Calculated properties

MoO(OH)Br<sub>2</sub>(a) → MoOBr<sub>2</sub>(a) + OH(a) on the molybdenum (110) surface
functional: harmonic transition-state theory on RPBE//rev-vdW-DF2
remark: further bonds break past the saddle
log10 of the forward rate constant in s⁻¹ (200 °C): 4.2
log10 of the forward rate constant in s⁻¹ (300 °C): 5.8
log10 of the forward rate constant in s⁻¹ (400 °C): 7.0
log10 of the backward rate constant in s⁻¹ (300 °C, per site at unit coverages): 4.5

the reaction Ru(EtCp)(dmpd)* → Ru(EtCp)* + dmpd* on Ru(10-15), dmpd: 2,4-dimethylpentadienyl
functional: harmonic transition-state theory on optB88-vdW//rev-vdW-DF2
remark: the same calculation in rev-vdW-DF2 missed its lab check on barriers; the barrier may be far too high, as the path may not begin at the reactant's lowest pose
log10 of the forward rate constant in s⁻¹ (200 °C): 6.6
log10 of the forward rate constant in s⁻¹ (300 °C): 7.7
log10 of the forward rate constant in s⁻¹ (400 °C): 8.4
log10 of the backward rate constant in s⁻¹ (300 °C, per site at unit coverages): -11.9
log10 of the reaction probability per collision from the gas (300 °C): 0.0